DFT results

formula	space group	case	theory	remark	result
Cu$_{2}$CaSrO$_{4}$	No. 123	+1% biaxial strain in the (001) plane, other dimensions held	GGA-PBEsol	doubtful	mean in-plane stress σ$_{∥}$ (positive = tensile) 4.412 GPa
Co2ZrSi2	I4/mmm	-	GGA-PBEsol	-	cell volume per atom 13 Å³ per atom